Task: estimate the PBEsol result for Ta3WNiSi (space group Cmm2, No. 35).
Answer: theoretical density 14.85 g/cm^3, energy above the convex hull of competing phases 54 meV atom⁻¹ and DOS at the Fermi level 0.79 per eV per atom

Q: What does r²SCAN give for W3ReC4 (space group P-6m2, No. 187)?
A: The theoretical density is 15.85 g/cm^3, the energy above the convex hull of competing phases is 44 meV atom⁻¹, the E_coh per atom is 7.84 eV/atom and the DOS at the Fermi level is 0.16 per eV per atom.

Q: What does r²SCAN give for hollandite titanium dioxide?
A: The theoretical density is 3.45 g/cm^3 and the E_coh per atom is 6.72 eV/atom.
Measurements on TiO2 (I4/m) find a density of 3.46 g/cm³ (hollandite TiO2(H)). Measurements on TiO2 (phase not stated) find a cohesive energy of 1913 kJ/mol (atomisation enthalpy at 298 K).

Task: estimate the r²SCAN result for WO3 (tungsten trioxide) (space group P21/c, No. 14).
Answer: theoretical density 7.25 g/cm^3, energy above the convex hull of competing phases -49 meV atom⁻¹ and E_coh per atom 6.44 eV/atom
Experimentally, WO3 (triclinic, P-1) has a density of 7.16 g/cm³ and a cohesive energy of 6.3084 eV per atom (0 K).

Task: estimate the r²SCAN result for Ta4NiP (space group Cccm, No. 66).
Answer: theoretical density 14.60 g/cm^3, energy above the convex hull of competing phases 6 meV atom⁻¹, E_coh per atom 7.27 eV/atom and DOS at the Fermi level 0.63 per eV per atom

Q: What does PBEsol give for MgNb2O4 (space group Pbcm, No. 57)?
A: The theoretical density is 5.88 g/cm^3 and the energy above the convex hull of competing phases is -48 meV atom⁻¹.

Q: What does r²SCAN give for Tl2SrO4 (space group Pnma)?
A: The theoretical density is 9.15 g/cm^3, the energy above the convex hull of competing phases is -32 meV atom⁻¹ and the E_coh per atom is 3.96 eV/atom.

Q: What does r²SCAN give for BaCuAlSi2S7 (space group P31)?
A: The theoretical density is 3.18 g/cm^3 and the E_coh per atom is 4.43 eV/atom.